{"compound": "bismuth selenide", "space_group": "R-3c, #167", "system": "(0001) slab, 6.5 Å slab", "method": "r²SCAN", "EA [eV]": 3.80}
{"compound": "CaAl2Te4", "system": "slab cut parallel to the (100) plane, ≈12-Å-thick layer with the outermost Te substituted by Se, indices in the ordered crystal's lattice basis", "method": "HSE12", "EA [eV]": 3.41}
{"compound": "RbNa2SbO4", "space_group": "I-42m, #121", "system": "(100) slab, 8.9 Å slab", "method": "r²SCAN", "EA [eV]": 3.42}
{"compound": "La3NOS2", "space_group": "C2/m", "system": "(110) surface, 7.8 Å film", "method": "N12", "EA [eV]": 1.59}
{"compound": "NaAlSe2", "space_group": "I-42d", "system": "(110) surface, 11.7 Å film", "method": "rev-vdW-DF2", "EA [eV]": 3.20}
{"compound": "RbAu2AsS4", "space_group": "I222, #23", "system": "(001) slab, 8.6 Å slab", "method": "GGA-PBEsol", "EA [eV]": 4.05}
{"compound": "MgBeCd2Te4", "space_group": "Cm, #8", "system": "(010) slab, 11.0 Å slab", "method": "MS1", "EA [eV]": 3.37}
{"compound": "TlMnVCl6", "space_group": "P312", "system": "(11-20) surface, 12.6 Å film", "method": "r²SCAN", "EA [eV]": 5.74}